DFT-r2SCAN gives Ta$_2$Co$_3$Si (space group P6$_3$/mmc) a density of 12.55 g/cm³, a decomposition energy ΔE$_d$ (compound minus competing phases) of 14 meV/atom, an energy of cohesion of 6.19 eV atom⁻¹ and a total DOS at the Fermi energy of 0.91 per eV per atom.

DFT-r2SCAN predicts that Gd$_2$MoO$_5$ (space group P6$_3$/mmc) has a heat of formation of -2.92 eV atom⁻¹.

r2SCAN+rVV10 predicts that Ag4MnO3S (space group P1) has a density of 7.03 g/cm³, a decomposition energy ΔE$_d$ (compound minus competing phases) of 67 meV/atom, an energy of cohesion of 3.98 eV atom⁻¹ and a total DOS at the Fermi energy of 0.12 per eV per atom.

r2SCAN+rVV10 gives Ni2GeTe5 (space group R-3m) a mean atomic volume of 23.8 Å3/atom.

r2SCAN+rVV10 predicts that Cs$_3$InBi$_2$ (space group Ibam) has a total magnetic moment per atom of 0.00 μB per atom.

DFT-r2SCAN gives Dy$_2$PdGeO$_6$ (space group P$\bar{1}$) a mean atomic volume of 11.8 Å3/atom.

DFT-HSE06 predicts that SrCa$_2$Fe$_2$O$_5$Cl$_2$ (space group I4/mmm) has a calculated energy band gap of 3.67 eV.

DFT-r2SCAN gives the (110) surface plane of Li$_{14}$MgF$_{16}$ (space group I4/mmm) a γ$_{surf}$ of 0.84 J/m².

r2SCAN+rVV10 gives Sc$_3$InSe$_4$ (space group Pm) a mean atomic volume of 23.2 Å3/atom.

r2SCAN+U+rVV10 gives CoSnF$_4$ (space group I4/mcm) a calculated E$_g$ (direct) of 2.58 eV.

DFT-r2SCAN gives Ba3Cu2O5 (space group P4/mmm) a heat of formation of -1.89 eV atom⁻¹.

r2SCAN+rVV10 predicts that Ge$_2$MoO$_7$ (space group P2$_1$) has a heat of formation of -1.93 eV atom⁻¹.